the thermal ALD cycle IrF6 / purge / CH3OH / purge for Ir on Ir(100) (doses: 10 Pa for 2 s then 100 Pa for 10 s, with 5 s purges) was studied in a mean-field microkinetic model on optB88-vdW//rev-vdW-DF2 (worse than guessing on published processes) (remark: this model missed its lab check; saturation is unsure, as dense layers rebuild the surface; no growth of Ir, with solid C favoured; that may be false, as this functional puts deposition too far uphill), where its net areal density of Ir atoms added per cycle at 300 °C equals 0.00 atoms/nm².